Simulation summary

tetragonal ordered Ba0.5Ca0.5Te2 (P4/nbm), (100)-oriented surface, 13.8 Å slab by r2SCAN => calculated min. direct gap 1.334 eV
monoclinic GaTaOCl4 (C2), 2D form, 3L by HISS+SOC => conduction band minimum below the vacuum level 4.83 eV
tetragonal ordered CdS0.25Se0.5Te0.25 (I-42m), (100)-oriented surface, 6.1 Å slab by HSE06 => calculated min. direct gap 3.036 eV
orthorhombic PtTiSi2 (Pmn21), (010)-oriented surface, 5.6 Å slab by r2SCAN => surface formation energy 1.47 J m-2